Simulation summary

1. bare (0001)-oriented β-Si3N4 surface, C atom (bonded to 2 H, N and C; C-N 1.50 Å, C-C 1.52 Å) of intact adsorbed Zr(NEtMe)4, adsorbed at an areal density of 0.67/nm²: r2SCAN+rVV10 (remark: the surface is metastable, as it has a lower form; partly dissociated, with a bond stretched by over 18%) shortest bond length C-H 1.08 Å, longest bond length C-H 1.09 Å, height above the adsorbate-free surface's top heavy atom 1.8 Å
2. α-quartz SiO2(0001) with 9.7 geminal silanols per nm², Si atom (in Cl5Si2; bonded to 2 Cl and Si, and to O of the surface) of the adsorbed product of the step O-H* + Si2Cl6 → O-Si(SiCl3)Cl2* + HCl (SiCl3 = trichlorosilyl), coverage 0.70 per nm²: HSE06 ΔSCF on r2SCAN+rVV10 geometries (remark: its lab check passed, but had no case like this; the product may have lower forms) core-level Si 2p3/2 binding energy (from the vacuum level of the adsorbate-free surface, calibrated to one measured line) 108.68 eV, core-level Si 2p3/2 binding-energy shift (relative to the substrate's own line) -0.05 eV
3. one Cl2 molecule on suspended graphene with a pore of one removed hexagon (six atoms), bond-broken, chemisorbed state: rev-vdW-DF2 on r2SCAN+rVV10 geometries (remark: one such state, which may not be the lowest) size of the largest atomic moment that opposes the main one (in its PAW sphere) 0.49 μB, size of the largest atomic moment (in its PAW sphere) 0.49 μB
4. overall reaction Ti(C6H6)2(g) + 3 SiH2Cl2(g) = TiSi(s) + 2 C6H6(g) + 2 SiHCl3(g) + 2 H2(g): CCSD(T) with measured sublimation enthalpies and rev-vdW-DF2's formation energy of the solid reaction enthalpy at 298 K -1.70 eV
5. fluorinated alpha-Al2O3(0001), 10.2 F/nm², ligand transfer F* + Zn(CH3)2 → CH3* + ZnF(CH3), which hands CH3 to a top Al atom (originally bonded to 2 O and 2 F), in-plane supercell area: 1.37 nm2: r2SCAN+rVV10 (remark: this method missed its lab check on barriers; a more strongly bound state lies off this path; the starting site has a lower form) overall barrier (largest rise from any state to a later one, desorption included) 1.25 eV
6. gas-phase formation of IrH2F4 and AlH2F from IrHF5 and AlH3 via ligand exchange: PW6B95-D3(BJ)//ωB97X-D3(BJ) (remark: not checked against measurements; a species has a lower, rearranged form; strong spin-orbit coupling is left out) reaction enthalpy at 298 K -325.9 kJ/mol
7. amorphous In-Ga oxide (In:Ga = 2:1), O atom (bonded to 3 In and 1 Ga; 2.94 Å from the defect) at an O vacancy holding one H (charge +1; as H on metal; the missing O was bonded to 4 In; nearest metals In at 2.1 Å, In at 2.1 Å, In at 2.4 Å, In at 2.5 Å and Ga at 3.4 Å): r²SCAN (remark: not checked against measurements; a learned potential made the glass; without the cell's charged background, about 0.2 eV higher per unit of positive charge; with the core hole its sign may differ) initial-state O 1s binding-energy shift (relative to its element's mean in the defect-free film) 0.49 eV, initial-state O 1s binding-energy shift (relative to the same atom without the defect) 0.22 eV
8. aqueous conversion of [Zr(C9H6NO)(OH)(H2O)4]²⁺ (distorted pentagonal bipyramidal, singlet, ligand bound by 1 phenolic O and 1 ring N) to [Zr(C9H7NO)(OH)2(H2O)4]²⁺ (pentagonal bipyramidal, singlet, ligand bound by 1 phenolic O, protonated at ring N), balanced by liquid water; ligand, in any protonation state: 8-hydroxyquinolinate: PBE0-D3(BJ)/SMD//B3LYP-D4 with no outer waters (remark: not checked against measurements) standard Gibbs energy change at 25 °C 8.7 kJ/mol
9. one F atom replacing one O atom in amorphous In-Ga-Zn oxide (In:Ga:Zn atomic ratio 2:1:2), O site, originally CN = 3 with r(O–Ga) = 1.78, 1.91 Å and r(O–In) = 2.15 Å: DD-PBE0 (remark: a learned potential made the glass; not checked against measurements; one site in one model) Fermi level, counted upwards from the conduction band minimum, at which the ion takes two electrons and parts into a neutral O vacancy and a distant ion (charge +1) 0.32 eV
10. freestanding HfO2 membrane with (010) faces and 6 cation layers, derived from the polar oIII polymorph (Pca2_1), polar axis c, 2×1 cell, bare, doped with 1 Al for Hf and 1 interstitial H per 53 Å² cell, dopants in the second cation layer at the face with the higher vacuum level before doping: one-shot HSE06 on r2SCAN+rVV10 orbitals and geometries (remark: the same calculation in r2SCAN+rVV10 missed its lab check) segregation energy from the film's middle (negative if favorable) -0.973 eV per Al
11. the gas-phase dissociative ionization e⁻ + ZrCl3(dmae) → ZrCl3 + dmae⁺ (rearranged) + 2 e⁻, dmae: 2-dimethylaminoethoxo: PBE0-D3(BJ)//ωB97X-D3(BJ) (remark: not checked against measurements) thermochemical threshold energy at 0 K 10.22 eV
12. isolated W adatom on Cu(111) whose top layer contains Ni at a fraction of 1/4: PBEsol (remark: the same calculation in r2SCAN+rVV10 missed its lab check on metal adatoms; the added element's arrangement is assumed) adsorption energy from the free atom (negative if bound) -4.453 eV
13. BCl3 adsorbed on amorphous Ta2O5 with 4.7 OH per nm², coverage 0.79 per nm², intact: r2SCAN+rVV10 (remark: one small patch, and a learned potential made the glass; the surface is metastable, as it has a lower form) deformation energy of the surface 0.82 eV, deformation energy of the adsorbate 1.67 eV, interaction energy of the deformed adsorbate and surface -4.15 eV, nonlocal dispersion term of the adsorption energy -0.27 eV, zero-point energy change on adsorption 0.03 eV, highest harmonic wavenumber of the adsorbate 973 cm-1
14. gaseous RuF(CO)3, name: tricarbonylfluororuthenium: G0W0@ωB97X-D3(BJ)//ωB97X-D3(BJ) (remark: not checked against measurements) binding energy of occupied level 7 (counted from the highest, with levels of like energy grouped) 15.2 eV, binding energy of occupied level 8 (counted from the highest, with levels of like energy grouped) 16.2 eV, binding energy of occupied level 9 (counted from the highest, with levels of like energy grouped) 16.2 eV, binding energy of occupied level 10 (counted from the highest, with levels of like energy grouped) 17.1 eV, binding energy of occupied level 11 (counted from the highest, with levels of like energy grouped) 19.3 eV, binding energy of occupied level 12 (counted from the highest, with levels of like energy grouped) 19.9 eV
15. 4H-SiC (space group P63mc), P on Si's site next to S on C's site, 4H polytype, charge +1, Cs symmetry, local vibrational mode: the highest of 3, mostly of atoms other than the defect's P, in a phonon gap: PBEsol at r2SCAN's lattice (remark: its lab check passed, but had no case like this) harmonic wavenumber 683 cm-1
16. gaseous ScMe, name: methylscandium: binary-encounter-Bethe (BEB) theory on Hartree-Fock orbitals with an ωB97M-V threshold (remark: not checked against measurements; its ionization threshold is unsure; spin-contaminated) electron-impact ionization rate coefficient (Maxwellian electrons, kT = 2 eV) 2.4e-15 m³/s, electron-impact ionization rate coefficient (Maxwellian electrons, kT = 3 eV) 9.2e-15 m³/s, electron-impact ionization rate coefficient (Maxwellian electrons, kT = 5 eV) 3.2e-14 m³/s
17. gas-phase dissociation Y(NH2)(NEtMe)2⁻ → Y(NEtMe)2 + NH2⁻: ωB97M-V//ωB97X-D3(BJ) (remark: not checked against measurements) dissociation energy at 0 K 3.82 eV
18. NiAl/Ga0.67Sc0.33N/NiAl stack in short circuit ((0001)-oriented wurtzite film, Ni-terminated (001) electrodes), film of 8 cation planes, ordered alloy, rarer cation arranged in zigzag chains, NiAl in the CsCl structure strained in-plane to the film, abrupt interfaces and a single domain, plane 1 at the interface P points away from: r2SCAN+rVV10 (remark: not checked against measurements) out-of-plane polar cation-anion offset in cation plane 1 0.56 Å, out-of-plane polar cation-anion offset in cation plane 2 0.57 Å, out-of-plane polar cation-anion offset in cation plane 3 0.57 Å, out-of-plane polar cation-anion offset in cation plane 4 0.57 Å, out-of-plane polar cation-anion offset in cation plane 5 0.57 Å, out-of-plane polar cation-anion offset in cation plane 6 0.57 Å
19. near-surface diffusion of atomic F into the Mo(100) slab, 10.1 F/nm² (8/cell), weakest-bound adatom, surface → subsurface (≤ 2.15 Å deep), most stable site of each, rest on the surface: rev-vdW-DF2 (remark: not checked against measurements; a lower route may have been missed; the saddle leads to a state with another adatom moved) overall barrier (without zero-point energy) 4.36 eV, zero-point correction to the barrier 0 eV, rate prefactor (300 °C) 3e+12 s⁻¹
20. amorphous InGaZnO4, In atom (neighbours O at 2.12, 2.26 and 2.49 Å; H at 1.88 Å; nearest metal Ga at 2.87 Å; 1.88 Å from the defect) with the most spin in its sphere at an O vacancy with one H 2.7 Å away (charge 0; as H on metal; the missing O was bonded to 1 In, 1 Ga and 1 Zn; the metals nearest to the vacant site are In at 2.0 Å, Zn at 2.1 Å, Zn at 2.3 Å, Zn at 3.1 Å and In at 3.2 Å): r²SCAN (remark: a learned potential made the glass; the structure isn't a minimum in HSE06; it may ionize in a larger cell; this form is never the stable one in HSE06) net s spin on the atom (in its PAW sphere) 0.143 electrons, net p spin on the atom (in its PAW sphere) 0.059 electrons, net d spin on the atom (in its PAW sphere) -0.001 electrons
21. solid Cr(C9H10O)(CO)3 (C9H10O has SMILES CC1COc2ccccc21), molecular solid, space group: C2/c, formula units per primitive cell: 8: PBE0-D4//rev-vdW-DF2 (remark: the same calculation in rev-vdW-DF2 missed its lab check on differences between like compounds) static sublimation energy (no vibrations) 106.1 kJ/mol, sublimation enthalpy at 298 K (estimated as the static energy minus 2RT) 101.2 kJ/mol, D4 dispersion part of the static sublimation energy 95.4 kJ/mol
22. amorphous gallium zinc oxide with an atomic Ga:Zn ratio of 2:1, O atom (bonded to 2 Ga and 1 Zn; 3.06 Å from the defect) at an O vacancy (charge 0; the missing O was bonded to 2 Ga and 1 Zn; nearest metals Ga at 1.5 Å, Ga at 1.6 Å, Zn at 3.3 Å, Ga at 3.3 Å and Ga at 3.5 Å): HSE06 on r2SCAN geometries (remark: such values missed their lab check; a learned potential made the glass) quadrupole coupling C_Q of ¹⁷O 3.71 MHz
23. AlP (space group #216), under (111)[-1-12] shear, all other stress components relaxed: PBEsol (remark: not checked against measurements; in r2SCAN an instability sets in before the peak) engineering shear strain at the peak stress 29.6 %
24. clean h-La2O3(0001) surface, surface O atom (bonded to 4 La; 0.8 Å below the adsorbate-free surface's top heavy atom) beside intact adsorbed HfCl4, adsorbed at an areal density of 0.83/nm²: r2SCAN on r2SCAN+rVV10 geometries (remark: a little less sure, as it converged slowly) Bader charge of O (with the core hole, counting its charge) -0.84 e